Relaxed structures from a DFT study of Si on Al's site near the interface of amorphous Al2O3 on amorphous InGaZnO4

They can include metastable forms and reference structures, such as a clean host or a free molecule. Learned potentials proposed many of the starting structures, and made any amorphous part.

A periodic cell (Al51Ga20In20O158SiZn20, charge +1), relaxed in HSE06:
270
Lattice="11 0 0 0 11 0 0 0 25.6374" pbc="T T T"
O 7.526 9.369 0.178
O 0.261 9.898 0.203
Ga 8.352 3.756 0.305
In 2.607 3.963 0.476
O 5.791 7.306 0.607
Zn 6.995 0.239 0.726
Zn 3.549 0.546 0.687
In 9.426 9.037 1.039
O 5.814 3.203 1.15
Ga 5.718 5.268 1.06
O 9.015 5.325 1.096
In 3.561 7.555 1.077
O 1.381 7.714 1.1
O 3.885 5.458 1.177
In 10.979 6.116 1.167
O 3.064 2.223 1.638
O 9.118 2.676 1.602
Zn 0.032 2.869 1.615
O 3.332 9.799 1.589
O 0.397 0.928 1.703
Zn 1.447 9.687 1.813
O 0.973 4.459 2.167
O 5.803 0.278 2.32
O 8.745 10.587 2.341
O 9.641 7.534 2.522
Ga 5.794 2.104 2.566
O 6.375 5.57 2.821
Zn 8.446 5.809 2.948
Ga 10.317 0.285 3.029
O 4.301 7.686 3.057
Ga 2.831 2.029 3.439
Zn 8.86 2.863 3.512
O 0.361 9.724 3.459
In 4.247 9.872 3.482
O 1.061 6.707 3.669
O 7.174 2.043 3.776
O 4.594 2.661 3.881
Ga 10.744 7.967 3.946
Zn 5.011 4.675 3.989
Ga 1.355 4.866 3.966
O 2.873 0.343 4.098
In 7.353 10.919 4.123
O 9.314 4.551 4.258
Zn 2.882 7.104 4.261
In 6.008 7.333 4.299
O 10.083 1.431 4.433
O 1.611 3 4.364
O 6.013 9.386 4.4
O 3.215 5.17 4.545
O 7.886 6.888 4.99
Zn 1.575 10.182 5.014
O 2.948 8.829 5.098
O 8.74 10.066 5.444
Ga 5.67 2.409 5.523
O 6.179 4.198 5.511
Zn 0.118 2.987 5.69
O 10.618 8.118 5.733
O 6.543 0.877 5.919
O 0.868 4.939 5.881
In 8.253 4.992 5.958
O 5.026 6.845 6.114
In 9.748 0.549 6.442
In 2.779 4.059 6.392
O 4.107 2.334 6.587
In 8.643 8.233 6.555
Zn 0.275 6.561 6.733
O 0.804 10.753 6.71
In 3.844 8.315 6.925
O 9.687 2.612 6.976
Zn 2.706 0.96 7.134
O 1.467 2.565 7.201
O 4.127 10.41 7.282
Zn 5.63 5.426 7.4
O 9.385 6.315 7.356
O 1.723 7.727 7.606
In 6.36 10.827 7.66
O 7.415 4.451 7.783
O 7.051 8.821 7.789
Ga 0.812 9.34 7.926
O 3.994 4.509 8
O 8.438 0.426 8.115
In 8.084 2.563 8.486
O 6.08 1.896 8.638
Ga 4.413 2.734 8.566
O 10.127 9.074 8.653
In 0.252 3.034 8.851
Zn 8.549 5.524 9.009
O 4.191 8.348 9.015
O 3.329 1.186 9.123
Ga 3.881 10.243 9.179
O 5.912 6.134 9.284
O 1.971 9.794 9.353
O 10.974 1.102 9.557
O 9.428 3.791 9.607
Zn 2.261 7.628 9.582
In 6.29 8.16 9.643
O 5.701 10.393 9.761
In 9.373 10.916 9.95
O 1.699 3.92 10.009
Zn 1.668 0.52 10.187
O 8.331 7.066 10.222
Ga 9.988 7.916 10.157
O 4.532 3.452 10.372
Ga 4.707 5.312 10.39
O 0.497 6.946 10.39
Zn 6.141 1.237 10.55
O 8.094 1.485 10.569
O 3.224 6.455 10.772
Ga 2.883 3.037 11.192
O 9.752 9.387 11.312
In 1.237 5.364 11.596
O 2.183 1.446 11.747
In 9.168 2.832 11.725
O 3.375 9.384 11.878
O 5.449 5.953 12.041
Zn 7.545 6.275 11.974
Ga 4.227 7.541 12.001
O 5.889 8.508 11.954
O 5.276 1.226 12.244
O 10.928 3.731 12.165
O 8.126 4.52 12.405
Zn 4.986 10.347 12.445
O 2.862 4.287 12.505
O 10.153 1.154 12.832
Ga 0.975 1.312 13.12
Ga 9.794 8.93 13.108
O 8.293 7.756 13.208
O 0.547 8.274 13.439
Ga 2.28 9.127 13.362
Zn 4.36 4.915 13.458
O 3.27 7.365 13.533
Ga 5.949 2.049 13.708
O 0.621 5.597 13.665
O 7.802 2.202 13.808
Ga 6.687 8.44 13.771
Al 10.999 4 13.915
O 5.882 3.85 14.026
O 1.528 10.773 13.951
Al 7.763 4.072 14.075
O 6.244 10.188 14.087
O 1.027 2.647 14.355
O 9.485 9.929 14.595
Al 0.661 6.972 14.666
In 9.303 1.055 14.808
O 9.481 3.885 14.85
O 7.473 5.583 15.057
O 3.099 9.235 15.134
O 5.75 7.615 15.233
Al 3.651 7.513 15.346
O 5.323 1.455 15.386
O 4.141 5.705 15.368
O 10.208 7.23 15.609
Al 1.941 10.445 15.691
Al 6.187 10.934 15.686
Al 5.839 5.687 15.847
O 1.983 6.766 15.767
O 3.077 3.41 15.875
Al 1.393 2.543 16.123
Al 2.49 5.06 16.142
Al 8.652 6.481 16.071
Al 9.832 8.965 16.053
O 7.828 0.301 16.237
O 2.233 1.014 16.329
O 10.527 1.885 16.412
Al 4.6 2.758 16.435
O 0.706 4.272 16.403
O 8.2 8.236 16.384
O 0.457 9.665 16.399
Al 9.846 3.578 16.684
O 5.754 4.095 16.791
O 5.539 9.758 16.815
Al 6.516 8.217 16.94
O 8.082 2.8 17.233
O 8.926 5.136 17.22
O 3.967 7.681 17.305
O 6.65 6.391 17.38
Al 7.29 4.306 17.632
O 2.72 10.172 17.712
Al 7.915 1.151 17.782
O 4.297 1.922 17.946
O 2.596 5.23 17.905
Al 4.189 9.325 17.852
O 1.528 2.537 18.128
Al 0.974 9.576 18.109
Al 2.633 1.053 18.167
Al 2.752 6.895 18.357
O 10.286 3.484 18.54
Al 1.125 4.324 18.502
O 1.382 7.948 18.595
O 10.191 9.078 18.589
O 6.497 0.544 18.664
Al 10.897 1.796 18.739
O 6.734 8.491 18.728
O 9.336 0.812 18.768
O 0.856 0.183 18.888
O 0.101 5.748 18.877
Al 9.457 5.037 19.222
Al 7.204 6.777 19.15
O 7.45 4.728 19.345
Al 10.687 7.426 19.285
O 8.934 6.82 19.356
Al 5.118 1.506 19.483
O 4.56 9.354 19.642
Al 9.501 10.301 19.662
Al 6.39 9.976 19.777
O 3.35 0.875 19.91
O 3.476 6.762 19.967
O 1.854 4.262 20.314
O 5.963 6.391 20.374
O 0.443 1.891 20.521
O 5.976 2.801 20.476
O 8.001 10.168 20.497
Al 4.861 7.77 20.735
Al 0.977 0.176 20.759
Al 6.15 4.624 20.786
O 5.583 0.349 20.898
O 2.078 9.741 20.883
O 9.762 4.703 20.959
Al 2.941 5.467 21.031
O 0.1 7.458 21.014
Al 3.766 10.458 20.957
O 10.437 10.359 21.114
Al 1.316 3.03 21.456
O 6.205 8.783 21.486
O 4.37 4.572 21.648
Al 6.6 1.66 21.81
Al 0.056 5.769 21.81
Al 1.662 8.148 21.766
O 3.64 8.234 22.021
Al 7.606 9.622 22.113
O 1.837 6.281 22.154
O 8.252 2.346 22.256
O 7.176 4.854 22.328
Al 8.862 4.191 22.392
O 2.691 2.434 22.497
O 1.012 0.411 22.579
O 0.459 4 22.635
O 3.889 10.894 22.788
Al 4.147 3.344 22.904
Al 10.611 10.22 22.888
O 7.02 0.091 23.019
O 9.046 9.07 23
O 5.605 2.351 23.139
O 9.747 5.944 23.09
Al 2.484 0.833 23.315
O 0.745 8.806 23.279
Al 4.139 7.87 23.63
Al 6.574 5.74 23.727
O 5.028 6.419 23.68
Al 5.388 10.829 23.725
Al 9.297 7.476 23.753
Al 8.694 1.711 23.864
O 9.98 0.517 24.183
O 9.322 3.534 24.199
O 7.53 7.237 24.237
Al 0.116 3.917 24.321
O 5.457 9.064 24.27
O 4.078 3.445 24.676
O 2.86 8.094 24.776
O 2.158 0.525 24.977
Al 5.699 2.568 25.026
Al 1.048 8.39 25.007
O 5.218 0.75 25.236
O 7.506 1.941 25.188
O 6.756 4.67 25.151
O 1.01 5.124 25.216
O 10.245 7.651 25.233
Si 6.564 8.221 25.179
O 0.583 2.556 25.319
Al 0.438 0.734 25.47

A periodic cell (Al51Ga20In20O158SiZn20, net moment 1 μB), relaxed in HSE06:
270
Lattice="11 0 0 0 11 0 0 0 25.6374" pbc="T T T"
O 7.533 9.37 0.158
O 0.269 9.901 0.179
Ga 8.349 3.764 0.302
In 2.604 3.963 0.477
O 5.787 7.305 0.586
Zn 3.562 0.547 0.693
Zn 7.061 0.251 0.775
In 9.432 9.038 1.028
O 5.812 3.203 1.138
Ga 5.716 5.264 1.055
O 9.016 5.333 1.081
In 3.558 7.561 1.076
O 1.38 7.719 1.088
O 3.884 5.463 1.155
In 10.983 6.119 1.175
O 3.066 2.225 1.636
O 9.114 2.68 1.592
Zn 0.028 2.869 1.619
O 3.327 9.798 1.58
O 0.39 0.927 1.69
Zn 1.44 9.693 1.811
O 0.984 4.457 2.15
O 5.79 0.286 2.311
O 8.721 10.616 2.287
O 9.637 7.54 2.509
Ga 5.774 2.112 2.562
O 6.374 5.565 2.806
Zn 8.44 5.818 2.943
Ga 10.295 0.29 3.014
O 4.295 7.686 3.052
Ga 2.819 2.034 3.439
O 0.339 9.728 3.443
Zn 8.853 2.87 3.509
In 4.233 9.874 3.484
O 1.05 6.707 3.643
O 7.161 2.057 3.764
O 4.58 2.672 3.879
Ga 10.734 7.968 3.942
Zn 5.007 4.689 3.99
Ga 1.345 4.868 3.961
O 2.855 0.346 4.09
In 7.335 10.933 4.127
O 9.326 4.56 4.242
O 1.586 3.002 4.347
Zn 2.871 7.107 4.258
In 6.006 7.339 4.303
O 10.065 1.438 4.414
O 6 9.394 4.401
O 3.205 5.174 4.541
O 7.893 6.889 4.972
Zn 1.555 10.185 5.011
O 2.933 8.834 5.093
O 8.741 10.068 5.415
Ga 5.661 2.424 5.521
O 6.176 4.21 5.508
Zn 0.113 3.002 5.688
O 10.625 8.128 5.73
O 6.53 0.889 5.915
O 0.866 4.952 5.877
In 8.263 4.994 5.951
O 5.021 6.849 6.116
In 9.744 0.555 6.426
In 2.777 4.088 6.407
In 8.635 8.239 6.538
O 4.1 2.354 6.589
Zn 0.272 6.57 6.741
O 0.806 10.766 6.716
In 3.836 8.321 6.924
O 9.683 2.626 6.97
Zn 2.696 0.969 7.125
O 1.466 2.583 7.199
O 4.122 10.418 7.287
Zn 5.637 5.434 7.393
O 9.382 6.325 7.356
O 1.72 7.731 7.616
In 6.347 10.837 7.66
O 7.412 4.457 7.778
O 7.047 8.835 7.784
Ga 0.81 9.348 7.928
O 3.998 4.524 8.022
O 8.429 0.436 8.102
In 8.077 2.568 8.475
O 6.07 1.899 8.64
Ga 4.405 2.738 8.566
O 10.128 9.083 8.668
In 0.244 3.048 8.841
Zn 8.543 5.534 9.002
O 4.185 8.353 9.022
O 3.314 1.2 9.123
Ga 3.87 10.251 9.183
O 5.921 6.14 9.286
O 1.964 9.804 9.363
O 10.949 1.136 9.603
O 9.419 3.799 9.611
Zn 2.262 7.634 9.587
In 6.292 8.17 9.634
O 5.681 10.403 9.786
In 9.359 10.907 9.933
O 1.699 3.919 10.014
Zn 1.652 0.536 10.179
O 8.336 7.063 10.235
Ga 9.992 7.918 10.165
O 4.535 3.45 10.382
Ga 4.707 5.312 10.372
O 0.505 6.954 10.411
Zn 6.135 1.251 10.552
O 8.086 1.483 10.575
O 3.225 6.45 10.776
Ga 2.883 3.034 11.191
O 9.759 9.388 11.325
In 1.245 5.364 11.596
In 9.183 2.837 11.691
O 2.187 1.441 11.754
O 3.376 9.374 11.887
O 5.451 5.945 12.037
Zn 7.548 6.262 11.965
Ga 4.229 7.534 12.002
O 5.888 8.504 11.975
O 10.934 3.732 12.165
O 5.274 1.226 12.256
O 8.132 4.508 12.415
Zn 5 10.342 12.419
O 2.857 4.275 12.516
O 10.153 1.169 12.852
Ga 0.978 1.311 13.122
Ga 9.794 8.92 13.11
O 8.298 7.741 13.226
Zn 4.367 4.91 13.442
Ga 2.282 9.122 13.364
O 3.274 7.355 13.539
O 0.551 8.27 13.456
Ga 5.945 2.045 13.718
O 0.627 5.588 13.678
O 7.793 2.195 13.844
Ga 6.688 8.434 13.77
Al -0.001 3.991 13.91
O 5.88 3.848 14.039
O 1.529 10.769 13.956
Al 7.769 4.058 14.08
O 6.255 10.184 14.094
O 1.028 2.644 14.365
O 9.489 9.923 14.6
Al 0.667 6.965 14.674
In 9.306 1.05 14.811
O 9.49 3.881 14.859
O 7.478 5.567 15.067
O 3.097 9.226 15.141
O 5.752 7.603 15.238
Al 3.655 7.504 15.345
O 5.324 1.446 15.399
O 4.142 5.695 15.372
O 10.215 7.221 15.621
Al 1.939 10.438 15.69
Al 6.195 10.927 15.689
Al 5.84 5.671 15.842
O 1.988 6.759 15.779
O 3.079 3.4 15.885
Al 1.396 2.536 16.13
Al 2.498 5.052 16.144
Al 8.658 6.472 16.07
Al 9.834 8.957 16.052
O 7.835 0.291 16.246
O 2.233 1.004 16.336
O 10.532 1.879 16.426
Al 4.602 2.748 16.443
O 0.713 4.265 16.425
O 8.203 8.225 16.389
O 0.457 9.66 16.404
Al 9.85 3.573 16.688
O 5.753 4.085 16.8
O 5.543 9.75 16.815
Al 6.516 8.204 16.937
O 8.084 2.796 17.237
O 8.931 5.132 17.225
O 3.974 7.675 17.308
O 6.651 6.378 17.382
Al 7.293 4.303 17.632
O 2.723 10.164 17.72
Al 7.917 1.147 17.786
O 2.606 5.224 17.909
Al 4.193 9.319 17.851
O 4.295 1.913 17.954
O 1.533 2.53 18.134
Al 0.977 9.57 18.113
Al 2.633 1.043 18.173
Al 2.756 6.89 18.354
O 10.287 3.479 18.544
Al 1.126 4.32 18.494
O 1.383 7.94 18.593
O 10.196 9.074 18.596
O 6.498 0.537 18.664
Al 10.899 1.792 18.735
O 6.737 8.482 18.724
O 9.338 0.81 18.772
O 0.857 0.179 18.887
O 0.103 5.743 18.873
Al 7.206 6.769 19.149
Al 9.46 5.03 19.222
O 7.455 4.72 19.346
Al 10.689 7.42 19.284
O 8.936 6.814 19.358
Al 5.119 1.495 19.488
O 4.564 9.346 19.639
Al 9.506 10.299 19.666
Al 6.393 9.966 19.777
O 3.348 0.863 19.917
O 3.479 6.758 19.966
O 1.853 4.262 20.312
O 5.963 6.381 20.368
O 0.445 1.888 20.52
O 5.979 2.792 20.473
O 8.004 10.164 20.494
Al 4.866 7.763 20.733
Al 0.983 0.175 20.759
Al 6.152 4.615 20.784
O 5.585 0.339 20.895
O 2.075 9.733 20.873
O 9.767 4.695 20.957
Al 2.944 5.462 21.027
O 0.103 7.451 21.011
Al 3.767 10.441 20.963
O 10.441 10.363 21.116
Al 1.319 3.029 21.454
O 6.214 8.773 21.475
O 4.372 4.561 21.636
Al 6.603 1.65 21.811
Al 0.061 5.764 21.81
Al 1.663 8.146 21.764
O 3.646 8.247 22.011
O 1.845 6.282 22.149
Al 7.608 9.619 22.111
O 8.254 2.342 22.25
O 7.177 4.851 22.32
Al 8.862 4.19 22.39
O 2.696 2.433 22.489
O 1.025 0.407 22.575
O 0.469 4.004 22.634
O 3.894 10.893 22.787
Al 4.15 3.342 22.902
Al 10.616 10.222 22.889
O 7.017 0.087 23.01
O 9.05 9.069 22.994
O 5.608 2.35 23.132
O 9.745 5.944 23.08
Al 2.493 0.837 23.316
O 0.75 8.805 23.268
O 5.027 6.416 23.639
Al 4.142 7.87 23.623
Al 6.572 5.74 23.719
Al 9.296 7.474 23.749
Al 5.391 10.828 23.735
Al 8.703 1.72 23.862
O 9.985 0.522 24.17
O 9.324 3.538 24.185
O 7.529 7.238 24.221
Al 0.117 3.924 24.32
O 5.46 9.06 24.256
O 4.076 3.442 24.669
O 2.861 8.09 24.762
O 2.167 0.538 24.976
Al 5.698 2.558 25.026
Al 1.05 8.388 25
O 6.756 4.672 25.139
O 5.22 0.753 25.234
O 7.511 1.943 25.18
O 1.01 5.133 25.206
O 10.251 7.652 25.219
Si 6.568 8.225 25.171
O 0.58 2.559 25.312
Al 0.445 0.738 25.467
